First-principles data

harmonic transition-state theory on optB88-vdW//rev-vdW-DF2 gives the dissociation of MoO2(HBr)N* into MoO2N* and HBr* on Mo/N-terminated β-Mo2N(001) (remark: the same calculation in rev-vdW-DF2 missed its lab check on barriers; only an estimate, as no saddle converged; a reactant or product has no intact minimum) a log10 of the backward rate constant in s⁻¹ (300 °C, per site at unit coverages) of 10.8.

harmonic transition-state theory on rev-vdW-DF2 predicts that the elementary step SiH3OC(CH3)(CHC(CH3)(O))(ads) → acac(ads) + SiH3(ads) on the Mo(321) surface (acac: acetylacetonate) (remark: this method missed its lab check on barriers; it probably has a faster way to split) has a log10 of the backward rate constant in s⁻¹ (300 °C, per site at unit coverages) of -0.9 and a log10 of the reaction probability per collision from the gas (300 °C) of 0.0.

harmonic transition-state theory on optB88-vdW//rev-vdW-DF2 gives the cleavage of adsorbed CHCHCHCHCHC into adsorbed CHCHCCHCHC and one H adatom on the Si-terminated (021) face of TiSi2 in the C49 structure (lattice constants ordered a < c < b) (remark: the same calculation in rev-vdW-DF2 missed its lab check on barriers; the surface itself rearranges; the barrier may be far too high, as the path may not begin at the reactant's lowest pose) a log10 of the backward rate constant in s⁻¹ (300 °C, per site at unit coverages) of 2.5.

harmonic transition-state theory on RPBE//rev-vdW-DF2 predicts that the reaction Zn(C2H5)F* → ZnF* + C2H5* on W(110) (remark: no saddle, as the path falls straight to the products; further bonds break past the saddle) has a log10 of the backward rate constant in s⁻¹ (300 °C, per site at unit coverages) of 7.3 and a log10 of the reaction probability per collision from the gas (300 °C) of 0.0.